a-SiO2 (4.1 F/nm²), etch step (*O)SiF3 + CHF3(g) → *OCHF2 + SiF4(g) (CHF3 breaking the last Si-O back bond; once the site has reacted with 2 HF), Si site, reactant r(Si-F) = 1.56, 1.57, 1.57 Å and r(Si-O) = 1.60 Å, rupture of the 1.60 Å bond, A_cell = 1.45 nm²; HSE06-D3(BJ)//r2SCAN+rVV10 with a ωB97M-V cluster correction (remark: not checked against measurements; a better way to the gas may need less; one patch of a glass that a learned potential made; one site of one small amorphous model; the surface is metastable, as it has a lower form); energy required to desorb the volatile reaction product: 0.27 eV